At the rev-vdW-DF2 level, the band of the Si-O stretch of OH bonded to Si (mixed with the bend of OH bonded to Si; motion of the slab's own bonds; the higher in wavenumber of 2 such; one mode per cell) at the reacting site after the step O-H* + O-SiMe2(NMe2)* → (O)2SiMe2* + HNMe2 (earlier: SiMe2(NMe2)2 binds at O-H and loses NMe2 as HNMe2) on amorphous SiO2 slab bearing 4.1 OH per square nanometer of surface (1.5 nm² cell) (remark: such values missed their lab check in r2SCAN+rVV10; one small patch, and a learned potential made the glass; the product may have lower forms) shows a harmonic wavenumber of 1037 cm-1.